Computed values

According to DFT (PBEsol), SrCaTi2O6 (P4mm) (+3.6% biaxial strain in the (001) plane) (remark: doubtful) has a maximum distance from Sr to its first-shell neighbors of 2.825 Å.

According to r2SCAN meta-GGA, Sr2ZrTiO6 (Pmm2) (under 8 GPa pressure) has a maximum distance from Sr to its first-shell neighbors of 3.054 Å and a volumetric strain of -4.615 %.

According to DFT (PBEsol), BaSrZr2O6 (Amm2) (-0.75% [010] uniaxial strain) has a maximum distance from Sr to its first-shell neighbors of 3.214 Å and an average lateral strain of 0.212 %.

At the DFT (PBEsol) level, SrPb (Cmcm) (+1% [100] uniaxial strain) shows a maximum distance from Sr to its first-shell neighbors of 3.985 Å and an average lateral strain of -0.237 %.

At the DFT (PBE) level, BaSrAl8 (Cmmm) (-0.8% [100] uniaxial strain) shows a maximum distance from Sr to its first-shell neighbors of 3.612 Å and an average lateral strain of 0.152 %.

At the r2SCAN meta-GGA level, SrCaC2O6 (Pmc21) (+2.25% (001) biaxial strain) shows a maximum distance from Sr to its first-shell neighbors of 2.855 Å and a strain perpendicular to the (001) plane of -2.563 %.

According to DFT (PBEsol), Sr2Cu2SiGe (Pmm2) (-2% biaxial strain in the (001) plane) has a maximum distance from Sr to its first-shell neighbors of 3.380 Å and a strain perpendicular to the (001) plane of 1.915 %.

According to DFT-LDA, BaSrHf2O6 (Amm2) (+1% biaxial strain in the (001) plane) has a maximum distance from Sr to its first-shell neighbors of 2.921 Å and a strain perpendicular to the (001) plane of -0.699 %.

At the DFT (PBEsol) level, SrBi (Cmcm) shows a maximum distance from Sr to its first-shell neighbors of 4.026 Å.

According to DFT-LDA, SrPbTiSnO6 (Pmm2) (-3% (001) biaxial strain) has a maximum distance from Sr to its first-shell neighbors of 3.122 Å and a strain perpendicular to the (001) plane of 4.521 %.

At the DFT (PBEsol) level, Sr2HfTiO6 (Amm2) (-1.5% [010] uniaxial strain) shows a maximum distance from Sr to its first-shell neighbors of 3.104 Å and an average lateral strain of 0.391 %.

According to DFT (PBEsol), BaSrSnTiO6 (Pmmm) (+0.5% [001] uniaxial strain) has a maximum distance from Sr to its first-shell neighbors of 2.860 Å and an average lateral strain of -0.122 %.